Simulation summary

formula	space group	method	result
trigonal Tl₃PbMn₂Cl₉	P-3m1, no. 164	r²SCAN+U+rVV10	avg. Bader charge (Tl) 0.80 e; avg. Bader charge (Pb) 1.35 e; avg. Bader charge (Mn) 1.46 e; avg. Bader charge (Cl) -0.74 e
orthorhombic MgZr₃PdPt₂In₂	Amm2, no. 38	r2SCAN	avg. Bader charge (Mg) 1.53 e; avg. Bader charge (Zr) 1.63 e; avg. Bader charge (Pd) -1.78 e; avg. Bader charge (Pt) -2.29 e; avg. Bader charge (In) -0.04 e
monoclinic UPu₂F₈	C2/m, no. 12	r²SCAN+U	avg. Bader charge (U) 2.40 e; avg. Bader charge (Pu) 2.05 e; avg. Bader charge (F) -0.81 e
Na2MnSe2	Ibam	r²SCAN+rVV10	avg. Bader charge (Na) 0.85 e; avg. Bader charge (Mn) 0.97 e; avg. Bader charge (Se) -1.33 e
orthorhombic Y₄Co₃Ni	Pmm2, no. 25	r2SCAN	avg. Bader charge (Y) 1.49 e; avg. Bader charge (Co) -1.46 e; avg. Bader charge (Ni) -1.56 e
Y6Ru5Zn	Immm	r2SCAN	avg. Bader charge (Y) 1.50 e; avg. Bader charge (Ru) -1.62 e; avg. Bader charge (Zn) -0.92 e
trigonal DyAl₃Cl₁₂	P3₁12, no. 151	r²SCAN+rVV10	avg. Bader charge (Dy) 2.14 e; avg. Bader charge (Al) 2.46 e; avg. Bader charge (Cl) -0.79 e
tetragonal NbV₅Rh₂	P-4m2, no. 115	r2SCAN	avg. Bader charge (Nb) 0.58 e; avg. Bader charge (V) 0.68 e; avg. Bader charge (Rh) -1.98 e
monoclinic Fr₂VSe₂S	C2/m, no. 12	r²SCAN+rVV10	avg. Bader charge (Fr) 0.81 e; avg. Bader charge (V) 1.43 e; avg. Bader charge (Se) -1.01 e; avg. Bader charge (S) -1.03 e
orthorhombic LiPd₂O₄	Imma, no. 74	r2SCAN	avg. Bader charge (Li) 0.91 e; avg. Bader charge (Pd) 1.38 e; avg. Bader charge (O) -0.92 e
orthorhombic C₂H₂BrN₃	Pbca, no. 61	r²SCAN+rVV10	avg. Bader charge (C) 1.08 e; avg. Bader charge (H) 0.36 e; avg. Bader charge (N) -0.96 e; avg. Bader charge (Br) 0.01 e
cubic V₆IrSn	Pm-3, no. 200	r2SCAN	avg. Bader charge (V) 0.60 e; avg. Bader charge (Ir) -2.39 e; avg. Bader charge (Sn) -1.23 e